First-principles data

r2SCAN meta-GGA run on trigonal Ge2 O6 Zr1 in P-31m finished: dE_g/dP = 22.6 meV/GPa, computed band gap volume deformation potential = -5.30 eV, computed dE_g^dir/d ln V = -6.01 eV, bulk modulus B = 234 GPa